DFT results

silicon-rich hydrogenated amorphous silicon nitride (SiN:H) with 13% H (modelled as Si52N56H16), reaction Si-H + H2 → Si-H + H2 of one molecule with one Si-H bond, at one 1.48 Å bond picked for a low product, with the attacked Si bonded to 2 H and 2 N, and the leaving H to 1 Si
functional: transition-state theory on r2SCAN+rVV10
remark: not checked against measurements; the glass is a bond-switching model; other bonds change too; no tunnelling or back reaction
log₁₀(k0/s⁻¹) at 900 °C, with the zero-point term absorbed into the prefactor k0: 11.5